Computed values

According to harmonic transition-state theory on r2SCAN+rVV10//rev-vdW-DF2, the reaction Ru(PhEt)(chd)* → Ru(cyclo[CH2CHCHCHCHCH])(PhEt)* + H* on Ru(0001) precovered with 1.3 PhEt per nm² (1.59 nm² cell, PhEt: ethylbenzene, chd: 1,3-cyclohexadiene) (remark: the same calculation in rev-vdW-DF2 missed its lab check on clean surfaces' barriers; any barrier to entering the layer is left out; may be too fast, as any rise to the separated fragments isn't counted) has a log10 of the reactive sticking probability at 300 °C, assuming no blocking by the layer of 0.0.
At the transition-state theory on rev-vdW-DF2//r2SCAN+rVV10 level, the reaction Ru(chd)(CO)3 → Ru(chd)(CO)2* + CO* (Ru(chd)(CO)3 = tricarbonyl(1,3-cyclohexadiene)ruthenium) at a full inhibitor layer of acetic acid (bound by AcOH → C2H3O2* + ½ H2; 5.6 per nm²) on bare TiN(100) (1.78 nm² cell, gas at 10 Pa) (remark: not checked against measurements; from a constrained structure, not a true saddle; its electronic state is in doubt; the final products' energy is unknown; with estimated vibrations) shows a lg(r_net / s⁻¹) per site, competing pathways excluded, T = 150 °C of -44.9, a lg(r_net / s⁻¹) per site, competing pathways excluded, T = 250 °C of -36.9 and a lg(r_net / s⁻¹) per site, competing pathways excluded, T = 350 °C of -31.4.